Calculations on the reaction OH* + EtOH → OEt* + H2O (EtOH = ethanol) on amorphous SiO2 surface bearing 4.1 OH groups per nm² (simulation cell cross-section 1.45 nm²) with r2SCAN+rVV10 (remark: one patch of a glass that a learned potential made; the saddle covers only part of the step; the slab has a lower form) yield a lower limit on the imaginary-mode wavenumber at the TS of 1015 cm-1 and a zero-point energy of the transition state less that of the separated reactants of -0.09 eV.
With r2SCAN+rVV10, we obtain for the reaction Si-H* + SiH3(NSi2H6) → Si-SiH3* + disilazane (ligand exchange on a hydrogen-ended surface) on H:Si(100)-2×1 with both atoms of every dimer singly terminated (slab area 1.18 nm² per cell) (remark: so low a frequency is only rough) an imaginary wavenumber of the transition state (lower limit) of 114 cm-1.
With r2SCAN+rVV10, we obtain for the etch step (*N)2(*NH)HfF + HF(g) → (*N)2HfF2···*NH2 (HF adding across the Hf-N back bond (to *NH); Hf in place of the reacting Si atom; the site also has a dative bond to *NH) on β-Si3N4(0001) with surface group densities of 6.0 nm⁻² for NH2 and 6.0 nm⁻² for NH (supercell cross-section 1.50 nm²) (remark: so low a frequency is only rough) a lower bound for the imaginary wavenumber at the transition state of 130 cm-1.
Calculations on the etch step (*Ge)2(*GeH)Si(OH) + H2O(g) → (*Ge)2Si(OH)2 + *GeH2 (H2O breaking the Si-Ge dimer bond) on dimerized Si0.5Ge0.5(100)-(2×1) with all dimer atoms singly capped by hydrogen (central Si with r(Si–O) = 1.66 Å and r(Si–Ge) = 2.39, 2.39, 2.46 Å before reaction, scissile bond 2.46 Å, A_cell = 1.22 nm²) with r2SCAN+rVV10 (remark: one random arrangement of the alloy; so low a frequency is only rough) yield a lower bound for the imaginary wavenumber at the transition state of 181 cm-1.